Calculated properties

When In on P's site near the interface of Al2O3 on In-terminated InP(001) (1.1 Å into the InP from interface 2, the lower cation-terminated (001) face of InP against Al2O3, at a site bonded to 4 In) is calculated with HSE06 (remark: one site in one model; a metastable level; includes a wider rearrangement of the stack; this method missed its lab check), the E(+4/+3) − E_V, with E_V of InP is 0.13 eV, the energy from the +4/+3 defect transition level up to the InP CBM is 1.20 eV, the ε(+4/+3) − E_VBM, a-Al₂O₃ is 1.43 eV, the thermodynamic transition level (+4/+3), energy below the conduction band minimum of amorphous Al₂O₃ is 4.01 eV, the E(+3/+2) − E_V, with E_V of InP is 0.10 eV and the energy from the +3/+2 defect transition level up to the InP CBM is 1.23 eV.